Calculated properties

FeAl6Ge2 (P31m), Ge-site Si, 1 in 12 by HSE06 → substitutional energy -0.02 eV
TaPd2 (Immm), Ta-site Ag, 1 in 9 by r²SCAN → substitutional energy 1.38 eV
Nb5Si3 (Fmmm), Bi substituting for Nb (4-fold site), 1 in 20 by WC (remark: doubtful: it includes the strain energy of another functional's geometry) → substitutional energy 5.51 eV
Pd2Al (Pnma), Ga substituting for Pd (site 2 of 2), 1 in 16 by optB88-vdW (remark: doubtful: it includes the strain energy of another functional's geometry) → substitutional energy 0.55 eV
K3YB2O6 (Pnnm), O-site Cl (site 2 of 2), 1 in 24 by LDA (remark: doubtful: it includes the strain energy of another functional's geometry) → substitutional energy 4.88 eV
PtAg (Pmmn), Pb substituting for Ag, 1 in 16 by OFR2 (remark: doubtful: it includes the strain energy of another functional's geometry) → substitutional energy 0.32 eV
SnPt2SSe5 (P3m1), S-site Te, 1 in 4 by HSE06+D3(BJ) → substitutional energy 0.00 eV
Au4InBiSb2 (I4/mmm), Bi-site As, 1 in 4 by PET-OMAD-S (machine-learned potential) → substitutional energy 0.14 eV
Co2AlSi2 (P-3m1), Al-site vanadium, 1 in 6 by PET-OMAD-S (machine-learned potential) → substitutional energy 0.72 eV
MgLaIr2Ge2 (P-3m1), Ca substituting for La, 1 in 6 by PBEsol → substitutional energy 0.82 eV
Sn2AsTe (P-3m1), Te-site Cl (site 2 of 2), 1 in 9 by PBEsol → substitutional energy -0.78 eV
Ba2Mg4In3Ga (C222), In-site Au (4-fold site), 1 in 9 by r²SCAN → substitutional energy -0.78 eV
Pd3Ag (Cmmm), Pd-site Zn (next to 4 Ag and 8 Pd), 1 in 27 by HSE06 → substitutional energy -1.55 eV
Pd5InSe (P4/mmm), Sc substituting for In, 1 in 4 by PBEsol → substitutional energy -1.56 eV
CaCo2SiGe (I4mm), Si-site As, 1 in 5 by PBEsol → substitutional energy -0.04 eV
SnC (R-3m), Sn-site Li, 1 in 14 by PBEsol → substitutional energy -0.48 eV
Ti5In11 (P4mm), In-site Sn (site 1 of 7), 1 in 22 by PET-OMAD-S (machine-learned potential) → substitutional energy 0.04 eV
Y3Zr2N4 (P-3m1), Zr-site W, 1 in 8 by HSE06 → substitutional energy 4.02 eV
MnP-type PdSi, Pd-site Mn, 1 in 16 by r²SCAN → substitutional energy 0.75 eV
Li3TaO4 (P2/c), O-site N (5-fold site), 1 in 16 by r²SCAN (remark: doubtful: it includes the strain energy of another functional's geometry) → substitutional energy 5.47 eV
B1 ScS, Sc-site Y, 1 in 27 by PET-OMat-S (machine-learned potential) → substitutional energy -0.14 eV
MgHfPt2Bi2 (Fdd2), Hf-site Nb, 1 in 4 by SOGGA (remark: doubtful: it includes the strain energy of another functional's geometry) → substitutional energy 1.67 eV
TaC (I4/mmm), C-site P, under -1.6% of biaxial strain in the (001) plane, 1 in 16 by PET-OMAD-S (machine-learned potential) → substitutional energy 2.16 eV
Ti2AlN (P63/mmc), P substituting for N, 1 in 8 by r²SCAN+rVV10 → substitutional energy 3.71 eV
Sc2Se (P63/mmc), Se-site Cl, 1 in 8 by PBEsol → substitutional energy 0.06 eV
CdHg3Te4 (P-4m2), Hg-site Ga (site 2 of 2), 1 in 12 by r²SCAN+rVV10+SOC (remark: doubtful: it includes the strain energy of another functional's geometry) → substitutional energy 0.28 eV
Mg2La3In (C2/m), In-site Ge, 1 in 4 by SevenNet-l3i5 (machine-learned potential) → substitutional energy -0.61 eV
HfV2B6 (P-31m), B-site Ga, 1 in 18 by MACE-MPA-0 (machine-learned potential) → substitutional energy 3.73 eV
In3GaAs3Sb (Pm), In-site Hf (next to 2 As and 2 Sb), 1 in 12 by HSE06 (remark: doubtful) → substitutional energy 0.37 eV
YCo2Ga2 (I4/mmm), Y-site Lu, 1 in 5 by optB88-vdW (remark: doubtful: it includes the strain energy of another functional's geometry) → substitutional energy 0.33 eV
Ag5Al3 (P-4m2), Al-site Ga (next to 8 Ag and 4 Al), 1 in 12 by PBEsol → substitutional energy 0.16 eV
HgIn2PbCl4 (C2/m), In-site Cd, 1 in 6 by LDA (remark: doubtful: it includes the strain energy of another functional's geometry) → substitutional energy 0.36 eV